Simulation summary

| Formula | Symmetry | System | Functional | HSE06 band gap before the G0W0 quasiparticle correction [eV] |
|---|---|---|---|---|
| CdMnO2 | P4/mmm | start: HSE06 | DFT (HSE06) | 1.69 |